Simulation summary

Within RPBE + harmonic transition-state theory on rescaled rev-vdW-DF2 geometries and vibrations, outward diffusion of O at the Si-terminated C49-TiSi$_2$(021) surface (axes a < c < b, the most weakly bound atom of an adsorbed layer of 4.9 O atoms/nm² (4 per cell), with the others left on the surface, from its most stable site 2.37 to 4.73 Å deep to that up to 2.37 Å deep) (remark: not checked against measurements; the real surface would probably be partly covered by its own adatoms) is found to have a log₁₀ k (T = 200 °C, k in s⁻¹) of 7.1, a log₁₀ k (T = 300 °C, k in s⁻¹) of 8.1 and a log₁₀ k (T = 400 °C, k in s⁻¹) of 8.9.
the reaction CuH* → Cu* + H* on Al/Cu-terminated η2-CuAl(001) (axes b < c < a) was studied in harmonic transition-state theory on rev-vdW-DF2 (remark: this method missed its lab check on barriers), where its log10 k$_{fwd}$ (s⁻¹) at 200 °C equals 3.0, its log10 k$_{fwd}$ (s⁻¹) at 300 °C equals 4.8, its log10 k$_{fwd}$ (s⁻¹) at 400 °C equals 6.1 and its common logarithm of the rate constant of the back reaction in s⁻¹ per site, at 300 °C and unit coverages equals 9.1.
Within r²SCAN, Sn-doped polar orthorhombic HfO$_2$ (Pca2₁) with Sn on 6.25% of cation sites (ε$_{xx}$ = ε$_{yy}$ = -2% referred to the polar phase's (001) plane, this phase's own lowest-energy orientation, one SQS realization, Hf$_{30}$Sn$_2$O$_{64}$) (remark: not checked against measurements) is found to have an energy relative to the polar orthorhombic Pca2_1 film of -20.1 meV per formula unit.
Within r²SCAN ΔSCF on HSE06 geometries, an O atom (bonded to 2 Si at 1.61 to 1.62 Å with an angle of 165°; 2.4 Å from the defect's centre; 3.0 Å into the amorphous SiO2 from the interface) at an O vacancy (charge 0; 0.9 Å into the amorphous SiO2 from the interface) in a stack of SiO2 on Si(110) (remark: atoms' shifts narrowly missed their lab check; one small model of the interface) is found to have an O 1s BE shift vs. the same atom without the defect of -0.27 eV.
A Cl atom (in ClSi; bonded to Si, and to Ta of the surface) of reacted SiCl2 (split into ClSi (on N and Ta) and Cl (on Ta)) on clean c-TaN(100) with a distorted structure (areal coverage of 0.65 per square nanometer) was studied in r²SCAN ΔSCF on r²SCAN+rVV10 geometries (remark: its lab check passed, but had no case like this; the thin slab distorts; the surface is metastable, as it has a lower form; includes a rearrangement of the slab; the slab is probably too thin, so it may be 0.4 eV off; other products may be lower), where its BE(Cl 2p3/2) relative to the Fermi edge with single-line experimental calibration equals 199.51 eV.
O$_2$ on the pristine TiO$_2$-terminated (001) surface of tetragonal SrTiO$_3$ (intact molecule, surface coverage 0.83 nm^-2) was studied in r²SCAN+rVV10 (remark: not checked against measurements; the real surface's reconstruction is left out), where its adsorption energy (negative if bound) equals -0.25 eV.
the reaction MoO2I2(g) → Mo(s) + I2(g) + O2(g) was studied in ωB97M(2) with measured sublimation enthalpies (remark: the same calculation in ωB97M-V missed its lab check), where its enthalpy of reaction at 298 K equals 5.10 eV.
Within PBEsol ΔSCF on r²SCAN+rVV10 geometries, a Si atom (in SiH3; bonded to 3 H, and to Pt of the surface) of the adsorbed product of the step SiH4 → SiH3* + H* on bare Pt(111) surface (areal coverage of 0.94 per square nanometer) (remark: not checked against measurements; the program warned about the relaxation's electronic state; the product may have lower forms) is found to have a shift in Si 2p3/2 core ionisation energy (binding energy plus adsorbate-free surface work function) relative to silicon attached to 4 H in SiH$_4$ gas of -2.24 eV.
A strontium–nitrogen defect pair (Sr$_{Zr}$–N$_{O}$) in monoclinic ZrO$_2$ (space group P2$_1$/c, No. 14) (charge +2, spin 1/2, on the O site with 3 Zr at a mean 2.09 Å, about C1 symmetry, nucleus: O with 4 Zr at 2.13 to 2.28 Å, 2.55 Å from the atom with the most spin) was studied in DD-PBE0 on HSE06 geometries, where its ¹⁷O Fermi contact term equals -9.21 MHz, its anisotropic part b of the ¹⁷O hyperfine interaction (A∥ = a$_{iso}$ + 2b) equals -3.30 MHz, its quadrupolar coupling constant χ of oxygen-17 equals -1.06 MHz and its N↑ − N↓ in the atom's Voronoi cell equals 0.019 electrons.
Within HSE06 ΔSCF on r²SCAN geometries, a hydrogen–lanthanum defect pair (H$_{i}$–La$_{Hf}$) in baddeleyite-type HfO$_2$ (charge -2, atom: Hf with 7 O at 1.98 to 2.33 Å and 1 H at 2.10 Å, 2.1 Å from the defect) (remark: such values missed their lab check, which had only other elements; the frozen core may make Hf's shifts 10 to 20% too large) is found to have a Hf 4f core-level shift relative to the perfect crystal of -0.70 eV.
The band of the bend of OH bonded to Si (mixed with the Si-O stretch of OH bonded to Si; motion of the slab's own bonds; 2 modes per cell) at the reacting site before the step O-H* + MoCl5 → O-MoCl4* + HCl on α-cristobalite SiO2(101) with 4.9 single silanols per nm² (1.6 nm² cell) was studied in GGA-PBEsol (remark: not checked against measurements), where its out-of-plane IR intensity per cell equals 23 km/mol.
SiHCl$_3$* on CH$_3$-precovered Si-terminated t-WSi$_2$(112) (4.8 CH$_3$ per nm²) (lateral cell area: 1.24 nm²) was studied in rev-vdW-DF2, where its sum of net atomic Bader charges over the adsorbate equals -0.01 e, its Δφ on adsorption equals 0.20 eV and its upper end of the adsorbate's harmonic vibrational spectrum equals 2219 cm⁻¹.
LuAlSi (space group Cmcm, No. 63) was studied in RPBE + Boltzmann transport (remark: the same calculation in r2SCAN missed its lab check), where its phonon-limited electrical resistivity along a at 373 K equals 15.1 μΩ-cm, its b-axis phonon-limited resistivity at 373 K equals 36.5 μΩ-cm, its electron-phonon resistivity at 373 K along [001] equals 20.2 μΩ-cm and its orientationally averaged phonon-limited resistivity at 373 K equals 21.0 μΩ-cm.
Si on Ga's site with added H near the interface of SiO2 on the polar faces of GaN (interface 1 (SiO$_2$ on Ga-polar GaN(0001)), 3.3 Å into the GaN) was studied in HSE (remark: one site in one model; shallow levels aren't counted; its depth differs with its charge), where its thermodynamically stable charge state for E$_F$ at the GaN valence band maximum equals 2 e and its stable charge state for the Fermi level at the GaN conduction band minimum equals 0.00 e.
Within r²SCAN, an O atom (bonded to 1 In, 1 Ga and 1 Zn; 3.04 Å from the defect) at interstitial H (charge -1; as H on metal; nearest metals Zn at 1.7 Å, In at 2.0 Å, In at 2.8 Å, Zn at 3.1 Å and Ga at 3.4 Å) in amorphous In-Ga-Zn-O (In:Ga:Zn = 1:1:2) (remark: such values missed their lab check; a learned potential made the glass; usually not the lowest form at this charge) is found to have a ¹⁷O C_Q of 4.35 MHz and a quadrupolar asymmetry parameter η$_Q$ of 0.32.
Within HSE, Al on Si's site next to S on Si's site in diamond cubic Si (space group Fd-3m) (in its lowest form at each charge) is found to have a lowest eigenvalue of the elastic dipole tensor in charge state 0 (positive for lattice expansion) of -0.7 eV, an intermediate eigenvalue of the elastic dipole tensor in charge state 0 (positive for lattice expansion) of 0.7 eV and a P$_1$ in the 0 charge state (elastic dipole principal values ordered P$_1$ ≥ P$_2$ ≥ P$_3$, positive for dilatation of the crystal) of 8.9 eV.
Within DD-RSH-CAM, Pd on Al's site in Ga7AlAs8 (space group F-43m) (an ordered alloy) is found to have a maximum stable charge state, q$_{max}$ of 1 e.
Within LAK on r²SCAN geometries, InGaZnO$_4$ (R3m) containing 1.4×10²¹ cm⁻³ of Ta_Zn defects (11.1% of Zn sites) (ordered uncharged dopants of point symmetry m, crystal with separate gallium and zinc layers, r2SCAN-optimized lattice of the undoped material, spin-orbit effects ignored) (remark: the same calculation in HSE06 missed its lab check; another form is close in energy, and other methods may prefer it) is found to have an E$_F$ − E$_V$ of 3.923 eV, an upward shift of the absorption onset energy of 1.946 eV, an optical (conductivity) effective mass of electrons of 0.628 mₑ and an unscreened free-carrier plasma energy of 2.45 eV.
A Zn atom (bonded to 4 O at 1.99 to 2.13 Å) in amorphous GaZnO_x (Ga/Zn = 1/2) (melt-quench model no. 5, without defects) was studied in r²SCAN with semicore states (remark: such values missed their lab check; a learned potential made the glass), where its C_Q(⁶⁷Zn) equals 27.5 MHz.
Within r²SCAN+rVV10, the band of the Hf-Cl stretch of Cl bonded to Hf (one mode per cell) at the reacting site after the step HfCl4 → HfCl3* + Cl* on Ru(0001), with a quarter layer of O in hcp hollows (2×2) (A$_{cell}$ = 1.0 nm²) (remark: such values missed their lab check in r2SCAN+rVV10; the product may have lower forms) is found to have a harmonic frequency of 363 cm⁻¹.
An O atom (bonded to 4 In; 3.44 Å from the defect) at an O vacancy (charge 0; the missing O was bonded to 3 In; nearest metals In at 1.8 Å, In at 2.0 Å, In at 2.6 Å, In at 3.5 Å and In at 3.8 Å) in amorphous In2O3 was studied in r²SCAN (remark: not checked against measurements; a learned potential made the glass; the structure isn't a minimum in HSE06; with the core hole its sign may differ), where its initial-state oxygen 1s core-electron binding energy minus its mean value in the film without defects equals 0.10 eV and its initial-state O 1s core-level binding energy shift relative to the same atom in the defect-free structure equals -0.10 eV.
the aqueous equilibrium [Ce(H2O)8]³⁺ + C6H5O3⁻ ⇌ [Ce(C6H5O3)(H2O)6]²⁺ + 2 H2O (ligand, in any protonation state: maltolate) was studied in ωB97M-V/C-PCM//B3LYP-D4 with no outer waters (remark: the same calculation in ωB97M-V/SMD missed its lab check), where its log10 K$_{assoc}$ at T = 25 °C equals 24.2.
A lead dopant on a cadmium site (Pb$_{Cd}$) in zinc blende CdTe (space group F$\bar{4}$3m, No. 216) (charge 0, atom: Cd with 4 Te at 2.83 to 2.84 Å, 4.7 Å from the defect) was studied in r²SCAN ΔSCF (remark: such values missed their lab check, which had only other elements), where its Cd 3d core-level shift relative to the perfect crystal equals -0.01 eV, its initial-state term of ΔE$_B$(Cd 3d) (defective minus perfect crystal) equals 0.01 eV and its final-state relaxation contribution to the Cd 3d BE shift from the perfect-lattice value equals -0.02 eV.
Within r²SCAN, a free-standing 1.19 nm thick (101) film of MoSi2 (space group I4/mmm) (12 atomic layers, both faces Si-terminated and cut 0.99 Å above the next Mo layer, with 7.4 O atoms/nm² adsorbed in an ordered layer on the top face, 300 K, current along [010], by projection on atomic spheres) is found to have a proportion of the total ballistic conductance G$_{bal}$ in atomic plane 12 from the top (a plane of silicon) of 3.5 %.